HSE06-D3(BJ)//r2SCAN+rVV10 gives the reaction O-H* + AlMe2Cl → O-AlMe2* + HCl (first ligand exchange) on hydroxylated α-cristobalite SiO2(101) (single silanols, 4.9 OH/nm²) (simulation cell of area 1.63 nm²) (remark: r2SCAN+rVV10 missed its lab check on barriers) an activation barrier (largest rise from a minimum to a saddle) of 0.69 eV, a transition-state energy (relative to the separated reactants) of -0.78 eV, a reverse barrier (from an intermediate) of 0.57 eV and an overall barrier (largest rise from any state to a later one, desorption included) of 0.72 eV.

ωB97M-V//r2SCAN+rVV10 gives the reaction (O)2AlMe* + H2O → (O)2Al(OH)* + CH4 (co-reactant's ligand exchange; following O-H* + AlMe3 → O-AlMe2* + CH4 and then O-H* + O-AlMe2* → (O)2AlMe* + CH4; the grafted Al is bonded to two O and one OH of the surface) on hydroxyl-terminated α-Al2O3(0001), 15.3 bridging OH per nm² (surface supercell of 1.37 nm²) (remark: not checked against measurements) an adsorption energy before reaction (negative if bound) of -0.64 eV, a reaction energy (from the separated reactants to the separated products) of -1.50 eV, a reaction energy (from the separated reactants to the adsorbed products, before desorption) of -1.70 eV and a desorption energy of the gaseous product of 0.19 eV.

r2SCAN molecular dynamics predicts that one impact of a neutral 25 eV Ar atom on fluorinated monoclinic HfO2(-111), with 18.3 F per nm², after adding 3.1 HF per nm² (incident along the surface normal, on a trajectory passing 1.60 Å from the F atom 2.5 Å below the top and 0.76 Å from the F atom 3.6 Å below the top, substrate at 0 K, depth measured down from the topmost host atom, negative above it) (remark: the total energy wasn't well conserved; one trajectory, not a mean) has a kinetic energy of the slab (at 36.8 fs) of 0.24 eV, a kinetic energy of the slab (at 43 fs) of 1.56 eV, a kinetic energy of the slab (at 48.4 fs) of 7.02 eV, a kinetic energy of the slab (at 88.4 fs) of 10.52 eV, a kinetic energy of the slab (at 185.9 fs) of 9.86 eV and a kinetic energy of the slab (at 286.4 fs) of 7.98 eV.